* MgPd2 [Pnma]: r2SCAN α²F-weighted log-average phonon energy from r2SCAN 13.5 meV, r2SCAN product λ⟨ω²⟩ of EPC constant and mean square phonon frequency 28 meV²
* Bi [P-3m1]: r2SCAN α²F-weighted log-average phonon energy from r2SCAN 4.7 meV, r2SCAN product λ⟨ω²⟩ of EPC constant and mean square phonon frequency 8 meV²
* AcNi2Ge [No. 166]: r2SCAN α²F-weighted log-average phonon energy from r2SCAN 12.3 meV, r2SCAN product λ⟨ω²⟩ of EPC constant and mean square phonon frequency 77 meV²
* NiPtSi2 [No. 11]: r2SCAN α²F-weighted log-average phonon energy from r2SCAN 19.3 meV, clean-limit London penetration depth (r2SCAN) 50 nm, r2SCAN superconducting coherence length in the clean limit 967 nm, r2SCAN product λ⟨ω²⟩ of EPC constant and mean square phonon frequency 275 meV²
* nickel cobalt sulfide (NiCo2S4) [No. 227]: r2SCAN α²F-weighted log-average phonon energy from r2SCAN 25.3 meV, r2SCAN product λ⟨ω²⟩ of EPC constant and mean square phonon frequency 324 meV²
* WRu3 [P63/mmc]: r2SCAN α²F-weighted log-average phonon energy from r2SCAN 17.6 meV, clean-limit London penetration depth (r2SCAN) 48 nm, r2SCAN superconducting coherence length in the clean limit 30 nm, superconducting gap variation over the Fermi surface (r2SCAN) 43 %, r2SCAN product λ⟨ω²⟩ of EPC constant and mean square phonon frequency 331 meV²
* Ni2RhIn3 [No. 65]: r2SCAN α²F-weighted log-average phonon energy from r2SCAN 13.7 meV, r2SCAN product λ⟨ω²⟩ of EPC constant and mean square phonon frequency 66 meV²